crystal & space group & functional & result \\
\hline
MgPd3As & Pnma & r2SCAN+rVV10, with independent particles & film extinction coefficient at 193 nm 1.53; refractive index n of the film at 193 nm 1.34; thickness for OD 3 at 193 nm 72 nm \\
CaHfPt$_{2}$ & Fm$\bar{3}$m & Meep, on r2SCAN & wire-grid PER at 365 nm 12.3 dB; WGP transmittance at 365 nm 68 % \\